Calculated properties

Formula & Symmetry & Case & experiment & Functional & Remark & Result \\
\hline
beta-vanadia & - & - & V2O5 (Pmmn): band gap 2.17 eV (n-type, bulk oxide) & HISS & - & calculated maximum bandgap in the neighbourhood of the Fermi energy 3.584 eV; calculated E_LUMO − E_HOMO 3.584 eV \\
Au4In3Sb & Pmm2 & mercury incorporated on the gold sublattice (Hg_Au) (next to 2 Au, 3 In and 4 Sb), 25% Hg doping & - & r2SCAN meta-GGA & - & lattice constant a 4.032 Å; lattice constant b 4.130 Å; length of lattice vector c 10.86 Å; mean dopant-site bond length (CN = 9) 3.070 Å; per-atom volume change ΔV/V_0 5.109 % \\
MgSc2Br6 & C2/m & sheet, 1 layer & - & HSE06+D3(BJ) & doubtful: it includes the strain energy of another functional's geometry & formation energy from the elements -1.77 eV per atom \\
AgGaS2O8 & C2/m & - & - & GGA-PBEsol & - & Voigt–Reuss–Hill shear modulus 22.53 GPa; Young's modulus E in the Hill approximation 58.05 GPa; Poisson's ratio ν_H in the Hill approximation 0.288; v_L (polycrystal) 4.301 km s⁻¹; polycrystalline transverse sound velocity 2.347 km s⁻¹; Debye temperature from elastic constants 335.7 K \\
TiV8Mo3 & P3m1 & tantalum incorporated on the molybdenum sublattice (Ta_Mo) (next to 3 Mo, 1 Ti and 12 V), substitution level 1/9 & - & r2SCAN meta-GGA & - & electronic density of states near the Fermi level (within about 0.4 eV) 0.749 states/eV per atom \\
Ga2Al3Sb5 & I-4m2 & (100) surface, 4.3 Å film & - & DFT-LDA & - & calculated E_g (direct) 1.248 eV \\
Ca5Pd4Ag & P4/mmm & (101) slab, film 13.7 angstroms in thickness & - & r2SCAN+D3(BJ)-ATM & doubtful & electronic density of states near the Fermi level (within about 0.2 eV) 0.468 states/eV per atom \\
Ba2Sr4MgIn & P4mm & - & - & r2SCAN+SOC & - & electronic density of states near the Fermi level (within about 0.4 eV) 0.997 states/eV per atom \\